formula	theory	remark	bond dissociation energy D_0 [eV]
reaction TiCl2(NH3)(g) → TiCl(NH3)(g) + Cl(g)	ωB97M-V//ωB97X-D3(BJ)	not checked against measurements; a ground state's spin is unsure	5.25